{"compound": "MgTaN₂", "space_group": "I4₁/amd, No. 141", "method": "MS-B86bl", "D(E) averaged from about 0.2 eV below to about 0.2 eV above E_F [states/eV per atom]": 0.207}